Simulation summary

Task: estimate the HSE06 ΔSCF on r2SCAN+rVV10 geometries result for a surface Zr atom (bonded to 6 O, and to Se of the adsorbate; 1.7 Å below the adsorbate-free surface's top heavy atom) beside reacted H2Se (split into HSe (on Zr) and H (on O)) on surface-hydroxylated m-ZrO$_{2}$($\bar{1}$11) (4.5 OH_br/nm²) (at a coverage of 0.75/nm²) (remark: its lab check passed, but had no case like this; other products may be lower; less sure for a transition metal in a compound).
Answer: core-level Zr 3d5/2 binding-energy shift (relative to the substrate's own line) -0.13 eV